DFT results

DD-PBE0 on HSE06 geometries predicts that the F-Li pair (F(i)–Li(Zn)) in monoclinic InGaZnO4 (#10) (Ga and Zn ordered in rows, charge +1, spin 3/2, about C1 symmetry, nucleus: O with 2 Ga at 1.85 to 2.10 Å, 3.9 Å from the atom with the most spin) has an isotropic ¹⁷O hyperfine coupling a of -15.9 MHz, an axial ¹⁷O hyperfine coupling b (A∥ = a + 2b) of -32.6 MHz, a quadrupole coupling eQVzz/h of ¹⁷O of -9.43 MHz and a net spin on the atom (in its Voronoi cell) of 0.615 electrons.
DD-PBE0 on HSE06 geometries gives the H-F pair (H(i)–F(O)) in tetragonal ZrSiO4 (#141) (charge +1, spin 1/2, about C1 symmetry, nucleus: O with 1 Si at 1.61 Å and 2 Zr at 2.21 to 2.23 Å, 2.21 Å from the atom with the most spin) (remark: this charge is never the stable one) an isotropic ¹⁷O hyperfine coupling a of 2.39 MHz, an axial ¹⁷O hyperfine coupling b (A∥ = a + 2b) of -2.05 MHz and a net spin on the atom (in its Voronoi cell) of 0.039 electrons.
DD-PBE0 on HSE06 geometries gives a Mo atom occupying a Zr lattice site in baddeleyite (ZrO2) (charge +1, spin 1/2, about C1 symmetry, nucleus: O with 1 Mo at 2.09 Å and 3 Zr at 2.19 to 2.34 Å, 2.09 Å from the atom with the most spin) an isotropic ¹⁷O hyperfine coupling a of 0.11 MHz, an axial ¹⁷O hyperfine coupling b (A∥ = a + 2b) of -5.62 MHz, a quadrupole coupling eQVzz/h of ¹⁷O of -2.93 MHz and a net spin on the atom (in its Voronoi cell) of 0.032 electrons.
PBEsol on HSE06 geometries predicts that the vacancy-S pair (V(Ga)–S(O)) in beta-Ga2O3 (#12) (charge 0, spin 1/2, on the Ga site with 4 O at a mean 1.84 Å and the O site with 3 Ga at a mean 1.87 Å, about C1 symmetry, nucleus: O with 3 Ga at 1.92 to 1.98 Å, 2.4 Å from the atom with the most spin) (remark: a lower, rearranged state exists) has an isotropic ¹⁷O hyperfine coupling a of -98.8 MHz, an axial ¹⁷O hyperfine coupling b (A∥ = a + 2b) of -32.9 MHz and a net spin on the atom (in its Voronoi cell) of 0.212 electrons.
PBEsol on HSE06 geometries predicts that the N-Al pair (N(O)–Al(Y)) in cubic Y2O3 (charge +2, spin 1/2, on the Y site with 6 O at a mean 2.28 Å, about C1 symmetry, nucleus: O with 4 Y at 2.24 to 2.34 Å, 3.07 Å from the atom with the most spin) has an isotropic ¹⁷O hyperfine coupling a of -2.42 MHz, an axial ¹⁷O hyperfine coupling b (A∥ = a + 2b) of -2.20 MHz, a quadrupole coupling eQVzz/h of ¹⁷O of 0.64 MHz and a net spin on the atom (in its Voronoi cell) of 0.013 electrons.
DD-PBE0 on HSE06 geometries gives the vacancy-S pair (V(Si)–S(O)) in α-quartz SiO2 (charge -1, spin 1/2, about C1 symmetry, nucleus: O with 2 Si at 1.60 to 1.83 Å, 2.77 Å from the atom with the most spin) (remark: this charge is never the stable one) an isotropic ¹⁷O hyperfine coupling a of -4.05 MHz, an axial ¹⁷O hyperfine coupling b (A∥ = a + 2b) of -1.89 MHz, a quadrupole coupling eQVzz/h of ¹⁷O of -6.61 MHz and a net spin on the atom (in its Voronoi cell) of 0.013 electrons.
r2SCAN on HSE06 geometries gives the Sr-S pair (Sr(Hf)–S(O)) in monoclinic HfO2 (charge -1, spin 1/2, on the O site with 3 Hf at a mean 2.08 Å, about C1 symmetry, nucleus: O with 3 Hf at 2.07 to 2.20 Å and 1 Sr at 2.42 Å, 3.02 Å from the atom with the most spin) (remark: this charge is never the stable one; in a test radical the isotropic part was over 25% off the all-electron value) an isotropic ¹⁷O hyperfine coupling a of -10.3 MHz and an axial ¹⁷O hyperfine coupling b (A∥ = a + 2b) of -4.53 MHz.
PBEsol on HSE06 geometries gives the vacancy-vacancy pair (V(O)–V(O)) in theta-Al2O3 (charge -1, spin 1/2, on the O site with 3 Al at a mean 1.83 Å and the O site with 3 Al at a mean 1.79 Å, about C1 symmetry, nucleus: O with 4 Al at 1.84 to 2.00 Å, 4.42 Å from the atom with the most spin) an isotropic ¹⁷O hyperfine coupling a of -44.9 MHz, an axial ¹⁷O hyperfine coupling b (A∥ = a + 2b) of -2.62 MHz, a quadrupole coupling eQVzz/h of ¹⁷O of -0.56 MHz and a net spin on the atom (in its Voronoi cell) of 0.025 electrons.
r2SCAN on HSE06 geometries predicts that the O-Al pair (O(N)–Al(Si)) in sinoite (Si2N2O) (charge +1, spin 1/2, about C1 symmetry, nucleus: O with 2 Si at 1.61 to 1.64 Å, 2.72 Å from the atom with the most spin) (remark: in a test radical the isotropic part was over 25% off the all-electron value) has an isotropic ¹⁷O hyperfine coupling a of -4.34 MHz and an axial ¹⁷O hyperfine coupling b (A∥ = a + 2b) of -5.94 MHz.
HSE06 gives a Mo atom occupying a Zn lattice site in wurtzite ZnO (#186) (charge +3, spin 1/2, about Cs symmetry, nucleus: O with 4 Zn at 1.94 to 1.98 Å, 4.02 Å from the atom with the most spin, mean of 2 alike) an isotropic ¹⁷O hyperfine coupling a of -2.27 MHz, an axial ¹⁷O hyperfine coupling b (A∥ = a + 2b) of -0.52 MHz, a net spin on the atom (in its Voronoi cell) of 0.002 electrons and a net p spin on the atom (in its PAW sphere) of 0.002 electrons.
r2SCAN on HSE06 geometries predicts that the vacancy-La pair (V(O)–La(Hf)) in HfZrO4 (#7) (polar orthorhombic phase, Hf and Zr in alternate (001) planes, charge +2, spin 1/2, on the O site with 2 Hf and 1 Zr at a mean 2.11 Å, about C1 symmetry, nucleus: O with 2 Hf at 2.14 to 2.20 Å, 1 Zr at 2.28 Å and 1 O at 2.33 Å, with the most spin) (remark: the defect's images may have set the spin's place; in a test radical the isotropic part was over 25% off the all-electron value) has an isotropic ¹⁷O hyperfine coupling a of -82.0 MHz and an axial ¹⁷O hyperfine coupling b (A∥ = a + 2b) of -89.7 MHz.
r2SCAN on HSE06 geometries predicts that La on Hf's site in HfSiO4 (I41/amd) (charge 0, spin 1/2, about C1 symmetry, nucleus: O with 1 Si at 1.65 Å and 1 Hf at 2.09 Å, with the most spin) (remark: the defect's images may have set the spin's place; in a test radical the isotropic part was over 25% off the all-electron value) has an isotropic ¹⁷O hyperfine coupling a of -78.3 MHz and an axial ¹⁷O hyperfine coupling b (A∥ = a + 2b) of -81.3 MHz.